DFT results

According to PBEsol+DMFT, Ti5Co6Nb in Cmmm (P = 4 GPa) has a largest long-lived d-shell local moment in the paramagnetic state of 0.542 μB, a largest instantaneous d-shell magnetic moment of 1.766 μB and a quasiparticle mass renormalization of 1.719.
At the PBEsol+DMFT level, TaRuCoGa in F-43m (+2% biaxial strain in the (111) plane) shows a largest long-lived d-shell local moment in the paramagnetic state of 0.590 μB, a largest instantaneous d-shell magnetic moment of 1.499 μB and a quasiparticle mass renormalization of 1.803.
At the PBEsol+DMFT level, Ni3CoGe2 in P3m1 shows a largest long-lived d-shell local moment in the paramagnetic state of 0.331 μB, a largest instantaneous d-shell magnetic moment of 1.444 μB and a quasiparticle mass renormalization of 1.437.
According to PBEsol+DMFT, Ni6Ir in R-3m has a largest long-lived d-shell local moment in the paramagnetic state of 0.351 μB, a largest instantaneous d-shell magnetic moment of 1.050 μB and a quasiparticle mass renormalization of 2.255.
According to PBEsol+DMFT, Cu3Co5 in R-3m (+2.25% biaxial strain parallel to (0001), zero out-of-plane strain) has a largest long-lived d-shell local moment in the paramagnetic state of 1.165 μB, a largest instantaneous d-shell magnetic moment of 1.695 μB and a quasiparticle mass renormalization of 2.896.
At the PBEsol+DMFT level, InPt6Mn in P4/mmm shows a largest long-lived d-shell local moment in the paramagnetic state of 3.877 μB and a largest instantaneous d-shell magnetic moment of 3.993 μB.
At the PBEsol+DMFT level, Ni2Se3 in R-3m (at 4.5 GPa) shows a largest long-lived d-shell local moment in the paramagnetic state of 0.051 μB, a largest instantaneous d-shell magnetic moment of 0.998 μB and a quasiparticle mass renormalization of 1.147.
According to PBEsol+DMFT, GaCr in Pm-3m (under uniaxial strain of +1.6% in the [111] direction, other dimensions fixed) has a largest long-lived d-shell local moment in the paramagnetic state of 2.976 μB and a largest instantaneous d-shell magnetic moment of 3.365 μB.